Calculated properties

A15 Nb3Al (Pm-3n), (310) surface by DFT-r2SCAN → work function φ 4.01 eV